corundum-type Ga2O3, Mn substituting for Ga (Mn_Ga), charge state +1, 3 unpaired electrons, free-carrier scattering neglected, defect concentration 1 × 10²⁰ cm⁻³ by HSE06 (partly with r²SCAN force constants) + T-matrix and Boltzmann transport (remark: the same calculation in r2SCAN missed its lab check on dopants that give free carriers; the defect's scattering is probably a little low; leaves out scattering by the defect's spin or reorientation) -> mean phonon-defect scattering rate (1.5 THz) 0.36 ns⁻¹, mean phonon-defect scattering rate (2 THz) 1.4 ns⁻¹, mean phonon-defect scattering rate (3 THz) 12 ns⁻¹, mean phonon-defect scattering rate (4 THz) 39 ns⁻¹, mean phonon-defect scattering rate (6 THz) 33 ns⁻¹, mean phonon-defect scattering rate (8 THz) 58 ns⁻¹
ZnInGaO4 (R3m, #160), W substituting for Zn (W_Zn), ordered model, q = +4, n_def = 1×10²⁰ cm⁻³, without phonon-carrier scattering by HSE06 (partly with r²SCAN force constants) + T-matrix and Boltzmann transport (remark: the same calculation in r2SCAN missed its lab check on dopants that give free carriers; the defect's scattering is probably a little low; the real, disordered material conducts heat much less well) -> mean phonon-defect scattering rate (0.5 THz) 0.086 ns⁻¹, mean phonon-defect scattering rate (1 THz) 1.7 ns⁻¹